Computed values

We ran DFT-r2SCAN on trigonal InAlAs2 (No. 156) and found that its lattice parameter a is 4.151 angstrom, its unit-cell parameter c is 6.848 angstrom, its mass density is 4.738 g cm⁻³, its nearest-neighbor distance averaged over all atoms is 2.505 angstrom and its average distance between As and its 4 nearest neighbours is 2.553 angstrom. When a sheet of InS (two layers, turned 180°, S over In) is calculated with PBE+D3(BJ), the lattice parameter a is 3.863 angstrom, the nearest-neighbor distance averaged over all atoms is 2.529 angstrom, the distance between the outermost atomic planes is 13.28 angstrom and the center-to-center interlayer distance is 8.105 angstrom. When a nanosheet of CdInAlS4 (bilayer, 180° twist, S on top of S) is calculated with PBE+D3(BJ), the lattice parameter a is 3.832 angstrom, the nearest-neighbor distance averaged over all atoms is 2.375 angstrom, the distance between the outermost atomic planes is 22.73 angstrom and the center-to-center interlayer distance is 13.23 angstrom. When monoclinic Au3CuSn4 (No. 10) is calculated with DFT-r2SCAN, the lattice parameter a is 5.456 angstrom, the lattice parameter b is 4.323 angstrom, the unit-cell parameter c is 7.440 angstrom, the mass density is 10.69 g cm⁻³, the nearest-neighbor distance averaged over all atoms is 2.743 angstrom and the ∠(a, c) of the conventional cell is 90.35 deg.